Crystal; Space group; Case; Method; Average outward displacement of the defect's nearest neighbors [angstrom]; Maximum atomic displacement in the host lattice [angstrom]
Y₄RuIr; C2/c; neutral vacancy on the yttrium sublattice (V(Y)) (4-fold site), 24-atom cell; r²SCAN; 0.466; 1.831
Au₇AgGa₂Sb₂; I4/mmm; neutral vacancy on the gold sublattice (V(Au)) (10-fold site), 24-atom cell; r²SCAN; -0.023; 0.087
Na2TlPS4; I-42m; neutral P-on-Na antisite, 32-atom cell; r²SCAN; -0.197; 0.954
Ti4TaRu3Al2; P4mm; neutral Al vacancy (next to 4 Al, 2 Ru and 8 Ti), 40-atom cell; r²SCAN; -0.065; 0.220
In₅AlP₃As₃; P1; neutral vacancy on the phosphorus sublattice (V(P)) (site 3 of 3), 24-atom cell; r²SCAN; -0.124; 0.616
Sn₂SSe₃; P3m1; neutral vacancy on the sulfur sublattice (V(S)) (site 1 of 2), 36-atom cell; r2SCAN+D3(BJ); 0.101; 0.580
La2Fe2GeSi; P4mm; neutral Ge-on-Si antisite, 24-atom cell; r²SCAN; 0.021; 0.033
Ta₃W₅C₃N₅; Pm; neutral vacancy on the nitrogen sublattice (V(N)) (site 2 of 5), 32-atom cell; r²SCAN; -0.146; 0.536